{"formula": "Y4S3", "sg": "R-3m, rhombohedral", "xc": "r²SCAN+rVV10", "width of hyperbolic range [eV]": 0.00, "mean interband ε2 from 800 to 2500 nm": 42}
{"formula": "Ru6ZnAl5", "sg": "Immm", "xc": "DFT-r2SCAN", "interband ε2 (0.5 eV)": 84, "interband ε2 (0.75 eV)": 25, "interband ε2 (1 eV)": 10, "interband ε2 (1.25 eV)": 4.8, "interband ε2 (1.5 eV)": 2.6, "interband ε2 (2 eV)": 2.8}